Calculations on CaV4O4(PO4)4 (P-1) with r2SCAN+U yield a C44 of 84.9 GPa, a C55 of 68.4 GPa, a C66 of 77.7 GPa, a C14 of 7.0 GPa, a C15 of -13.9 GPa and a C16 of -1.5 GPa.

Calculations on Nb3N (Pnma) with DFT-r2SCAN yield an interband contribution to ε_2 at 3 eV of 20 and an interband contribution to ε_2 at 5 eV of 12.

Calculations on Ba2CeAg5S6 (C2/m) with DFT-r2SCAN yield a mean Ag Bader volume of 20.2 Å³, a mean Ba Bader volume of 26.3 Å³, a mean Ce Bader volume of 20.1 Å³ and a mean S Bader volume of 26.6 Å³.

With DFT-r2SCAN, we obtain for Y3Al4Si2 (P-62m) a C11 of 147 GPa, a C12 of 55.5 GPa, a C13 of 58.7 GPa, a C33 of 147 GPa and a C44 of 74.1 GPa.